We ran CCSD(T)//ωB97X-D3(BJ) on the gas-phase dissociative ionization e⁻ + AsF → As⁺ + F + 2 e⁻ (remark: not checked against measurements; an atom's spin-orbit lowering may be too small) and found that its thermochemical onset at 0 K is 13.90 eV.

When the gas-phase dissociative ionization e⁻ + MoMe(CO)2 → MoMe(CO) + CO⁺ + 2 e⁻ is calculated with B2GP-PLYP-D3(BJ)//ωB97X-D3(BJ) (remark: not checked against measurements), the thermochemical onset at 0 K is 16.10 eV.

We ran r2SCAN-D4//ωB97X-D3(BJ) on dissociative electron attachment to gas-phase VCl₃(NCO) yielding VCl₂(NCO)⁻ + Cl (remark: not checked against measurements) and found that its thermochemical onset at 0 K is 0.85 eV.

When the loss of F⁻ from SFCl on gas-phase electron attachment to leave neutral SCl is calculated with B2GP-PLYP-D3(BJ)//ωB97X-D3(BJ) (remark: not checked against measurements), the thermochemical onset at 0 K is 0.05 eV.

We ran r2SCAN-D4//ωB97X-D3(BJ) on the gas-phase dissociative electron attachment e⁻ + Hf(NEtMe)3 → Hf(NEtMe)2⁻ + NEtMe (remark: not checked against measurements) and found that its thermochemical onset at 0 K is 3.71 eV.

We ran PBE0-D3(BJ)//ωB97X-D3(BJ) on the gas-phase reaction e + NI₂ → NI + I⁺ + 2e (remark: not checked against measurements) and found that its thermochemical onset at 0 K is 11.67 eV.

When the OH⁺ + InH + 2e⁻ fragmentation channel of gas-phase InH(OH) under electron impact is calculated with r2SCAN-D4//ωB97X-D3(BJ) (remark: not checked against measurements), the thermochemical onset at 0 K is 15.56 eV.

When the gas-phase reaction e + AlH(OH₂) → Al(OH₂) + H⁺ + 2e is calculated with ωB97M-V//ωB97X-D3(BJ) (remark: not checked against measurements; a structure keeps a stray imaginary mode), the thermochemical onset at 0 K is 16.62 eV.

When the gas-phase dissociative electron attachment e⁻ + IrCl3(OH) → IrCl3 + OH⁻ is calculated with B2GP-PLYP-D3(BJ)//ωB97X-D3(BJ) (remark: not checked against measurements), the thermochemical onset at 0 K is 0.79 eV.

We ran ωB97M-V//ωB97X-D3(BJ) on the gas-phase dissociative ionization e⁻ + ZnMe2(SMe2) → ZnMe(SMe2) + CH3⁺ + 2 e⁻ (remark: not checked against measurements) and found that its thermochemical onset at 0 K is 12.94 eV.

We ran B2GP-PLYP-D3(BJ)//ωB97X-D3(BJ) on the gas-phase dissociative electron attachment e⁻ + IrF(CO)3 → IrF(CO)2⁻ + CO (remark: not checked against measurements) and found that its thermochemical onset at 0 K is -0.52 eV.

We ran B2GP-PLYP-D3(BJ)//ωB97X-D3(BJ) on the gas-phase reaction e + NH₂F → NHF + H⁺ + 2e (remark: not checked against measurements) and found that its thermochemical onset at 0 K is 17.30 eV.